Calculated properties

| Formula | Case | Functional | Remark | Result |
|---|---|---|---|---|
| a-SiO2 (4.1 OH/nm²) | reaction Ru(tmm)(CO)3 → Ru(tmm)(CO)2* + CO (Ru(tmm)(CO)3 = tricarbonyl(trimethylenemethane)ruthenium) at a full inhibitor layer of butyltrihydroxysilane (bound by Si(nBu)(OH)3 + H* → SiC4H11O2* + H2O; 2.8 per nm²), less one molecule per cell,, 1.45 nm² supercell | rev-vdW-DF2//r2SCAN+rVV10 | not checked against measurements; one patch of a glass that a learned potential made; the slab has a lower form | transition-state energy (relative to the separated reactants) 1.28 eV; activation barrier (from the adsorbed state) 1.83 eV; shift of the transition-state energy by the inhibitor (inhibited less uninhibited surface, each at its best site) 0.19 eV; reaction energy (from the separated reactants to the adsorbed products) 1.20 eV; reaction energy (from the separated reactants to the separated products) 1.34 eV |
| clean (110) surface of tungsten | reaction [C5H7O2]* + MoCl5 → Cl* + [C5H7O2]MoCl4* at a full inhibitor layer of acetylacetone (enol) (bound by Hacac → C5H7O2* + ½ H2; 2.7 per nm²), 1.48 nm² supercell | optB88-vdW//r2SCAN+rVV10 | not checked against measurements; a lower path may exist; the top may be a constrained point on the way into the layer | transition-state energy (relative to the separated reactants) -0.57 eV |
| a-Al2O3 (7.2 OH/nm²) | reaction O-H* + Ru(tmm)(CO)3 → O-Ru(CO)3(tmm·H)* (Ru(tmm)(CO)3 = tricarbonyl(trimethylenemethane)ruthenium) at a full inhibitor layer of acetic acid (bound by AcOH + OH* → C2H3O2* + H2O; 5.4 per nm²), 1.11 nm² supercell | optB88-vdW//r2SCAN+rVV10 | not checked against measurements; a surface atom is drawn up, over an unknown barrier; from a constrained structure, not a true saddle; one patch of a glass that a learned potential made; the reference layer relaxed to a lower form; the slab has a lower form | transition-state energy (relative to the separated reactants) 3.28 eV; activation barrier (from the adsorbed state) 3.98 eV; shift of the transition-state energy by the inhibitor (inhibited less uninhibited surface, each at its best site) 2.90 eV |
| non-crystalline Si3N4 with 4.3 surface NH2 and 4.3 surface NH per square nanometer | reaction N-H* + Mo(MeCp)(CO)2(NO) → N-Mo(CO)2(NO)* + MeCpH (Mo(MeCp)(CO)2(NO) = dicarbonyl(methylcyclopentadienyl)(nitrosyl)molybdenum) at a full inhibitor layer of acetylacetone (enol) (bound by Hacac + NH2* → C5H7O2* + NH3; 3.4 per nm²), less one molecule per cell,, 1.16 nm² supercell | optB88-vdW//r2SCAN+rVV10 | not checked against measurements; an unconfirmed saddle; its edge-sharing tetrahedra may be unusually reactive; one patch of a glass that a learned potential made; the slab has a lower form | transition-state energy (relative to the separated reactants) 1.50 eV; activation barrier (from the adsorbed state) 2.53 eV; shift of the transition-state energy by the inhibitor (inhibited less uninhibited surface, each at its best site) 1.04 eV |